Formula & Space group & Functional & Remark & Hole effective mass (harmonic mean over directions) [m_0] \\
\hline
Mg4Te3S & P-43m & r2SCAN & doubtful & 0.659 \\
trigonal Sn$_{2}$Hf$_{3}$S$_{5}$Se$_{5}$ & P3m1 & r²SCAN+rVV10 & - & 0.288 \\
Mg6GeO8 & Fm-3m & TASK & doubtful & 1.407 \\
rhombohedral Mg$_{4}$Se$_{3}$O$_{5}$ & R3 & LDA & - & 1.600 \\